## Al2 Fe2 In1 Mn1 (I4/mmm)
DFT (LDA) results
remark: doubtful: it includes the strain energy of another functional's geometry
MnFe2Al3–MnFe2In3 mixing energy (P4/mmm endmembers as reference): 42.27 meV/atom